[r2SCAN+rVV10] Si(100)-(2×1), with one F on each dimer atom, etch step Cl(g) → Cl (on its neighbour Si), with none of the surface's bonds parted (the first reaction of Cl• near the Si-Si back bond of (*Si)2SiF2; once the site has reacted with 1 F2), 1.18 nm² cell (remark: not checked against measurements; the path was followed in a higher electronic state; without the halogen atom's spin-orbit coupling): product energy with respect to the separated reactants = -1.51 eV
[rev-vdW-DF2] the reaction N2H4* → 2 NH2* on Ir(111) precovered with 1.2 (EtCp) per nm², 1.61 nm² cell (remark: not checked against measurements): reaction energy relative to isolated adsorbed species, without coadsorbate interactions = -1.08 eV
[RPBE//r2SCAN+rVV10] diamond(100)-(2×1), with one H on each dimer atom, etch step (*C)2(*CH)CH → the surface without it + CH2(g) (CH2 leaving, with its neighbour's H), 1.01 nm² cell (remark: not checked against measurements): ΔE_rxn (separated products, best site found) = 9.76 eV
[optB88-vdW//rev-vdW-DF2] the reaction cyclo[C(CH2CH3)(SiI3)CHCHCHCH]* → (EtCp)* + SiI3* on Co/Si-terminated CoSi2(110) (remark: not checked against measurements): reaction energy relative to isolated adsorbed species, without coadsorbate interactions = -1.43 eV
[rev-vdW-DF2//r2SCAN+rVV10] Au(111) with 0.9 F/nm² on the terrace, etch step *AuF + *F → AuF2(g) (the Au is an adatom, and takes F from the terrace), 1.16 nm² supercell (remark: not checked against measurements): reaction energy excluding product desorption = -0.46 eV
[HSE06-D3(BJ)//r2SCAN+rVV10] Si0.5Ge0.5(100)-(2×1), with one F on each dimer atom, etch step (*GeF)(*Si)2SiF + H(g) → (*Si)2SiHF + *GeF• (H• breaking the Si-Ge dimer bond, from the Si side), at a site with one Si that starts bonded to F at 1.60, Si at 2.35, Si at 2.36 and Ge at 2.47 Å, whose 2.47 Å bond breaks, 1.22 nm² cell (remark: not checked against measurements; one random arrangement of the alloy): energy of reaction (infinitely separated reactants to product) = -1.76 eV
[r2SCAN+rVV10//rev-vdW-DF2] Mo(C6H6)* ⟶ Mo* + C6H6* dissociation on the Si-terminated (110) facet of Mo5Si3 (remark: this method puts whole depositions too far uphill): reaction energy relative to isolated adsorbed species, without coadsorbate interactions = 2.55 eV
[optB88-vdW//rev-vdW-DF2] surface reaction RuH2(PF3)_ads → RuH(PF3)_ads + H_ads on RuAl(110), Al/Ru termination (remark: this method puts whole depositions too far uphill; a ligand is bound by another atom than usual): reaction energy relative to isolated adsorbed species, without coadsorbate interactions = -0.35 eV